r²SCAN+rVV10 gives clean NiAl(110) with adsorbed MoO$_2$Cl$_2$ (1.08 intact molecules per nm²) (remark: this method missed its lab check) an E$_{ads}$ (negative for stable adsorption) of -2.68 eV.

rev-vdW-DF2//r²SCAN+rVV10 gives AlCl3 on fully dehydroxylated α-quartz SiO2(0001), closed by siloxane bridges (coverage 0.70 per nm², intact) (remark: not checked against measurements; counts from the monomer, though the vapour can be largely dimers) an E$_{ads}$ (negative for stable adsorption) of -0.59 eV.